Computed values

Q: What does HSE06 give for an O vacancy with 2 N in place of 2 O beside it near the interface of amorphous SiO2 on β-Ga2O3(-201) (1.0 Å into β-Ga2O3 from interface 1) (remark: one site in one model; this method missed its lab check)?
A: The isotropic HFCC (69Ga) of the atom with the largest spin population, charge state -1 is 716.7 MHz.